At the an optimally tuned hybrid (PBE-based) level, tetragonal AgZn2BO4 (I-42m) shows a tuned fraction of short-range exact exchange of 26.0 % and a quadratic spread of the Wannier function used to tune the functional of 0.95 Å². According to hybrid DFT (HSE06), orthorhombic Sr3P4 (Fdd2) has a net magnetic moment μ of 0.00 μB/atom. At the r²SCAN+U level, O3-type NaFeO2 shows a MFP above which phonons contribute half of κL at 300 K from the Boltzmann transport equation with r²SCAN+U of 20.0 nm and a Γ_4ph/Γ_total of heat-carrying phonons at 300 K (r2SCAN+U, BTE) of 6.7 %. At the r²SCAN, from the optical spectrum level, rhombohedral Y3S4 (R3m) shows a conduction-electron plasma energy of 2.69 eV.